First-principles data

We ran RPBE//rev-vdW-DF2 on the elementary step Rh(C2H4)2* + * → Rh(C2H4)* + C2H4* on Rh(111) (remark: this method puts whole depositions too far uphill) and found that its reaction energy relative to isolated adsorbed species, without coadsorbate interactions is -0.23 eV. When the dissociation of adsorbed HCN into adsorbed CH and N on C-precovered Ir(111) (3.9 C atoms per nm²) (slab area 1.03 × 10⁻¹⁴ cm² per cell) is calculated with harmonic transition-state theory on r2SCAN+rVV10//rev-vdW-DF2 (remark: the same calculation in rev-vdW-DF2 missed its lab check on clean surfaces' barriers; the barrier may be too high, as the path starts above the reactants' lowest state; the layer rearranges into a higher form than its reference, and a lower one may exist; the search may have missed a lower arrangement of the layer), the decadic logarithm of the forward rate coefficient in s⁻¹ at 200 °C is -3.6, the decadic logarithm of the forward rate coefficient in s⁻¹ at 300 °C is -0.9, the decadic logarithm of the forward rate coefficient in s⁻¹ at 400 °C is 0.9, the log10 of the site-normalized backward rate constant in s⁻¹ at unit coverages, 300 °C is -2.6 and the log10(sr) at 300 °C, with sr the reactive sticking coefficient without blocking by the layer is -6.7. We ran r2SCAN ΔSCF on the complex formed by a Si dopant on a Ga site and an In vacancy in monoclinic IGZO (InGaZnO4) (#10) (Ga and Zn ordered in rows, charge -2, on the In site with 6 O at 2.15 to 2.21 Å, atom: Si with 4 O at 1.62 to 1.68 Å, part of the defect) (remark: such values missed their lab check; the frozen core may make Si's shifts 10 to 20% too large) and found that its Si 2p core-level shift with respect to Si_Ga in the +1 charge state is -1.03 eV, its initial-state Si 2p binding-energy shift with respect to the Si_Ga defect with charge +1 is -1.04 eV and its final-state component of the Si 2p CLS (vs. Si_Ga with q = +1) is 0.01 eV. We ran r2SCAN+rVV10 on one V atom on free-standing pristine monolayer 1H-MoTe2 (at the transition state for passing through) and found that its magnitude of z relative to the sheet midplane is 2.39 angstrom, its V Bader charge is 0.85 e, its Hirshfeld magnetic moment of V is 2.56 μB, its total magnetic moment is 3 μB, its distance of closest approach between V and Te atoms is 2.49 angstrom and its distance of closest approach between V and Mo atoms is 2.57 angstrom.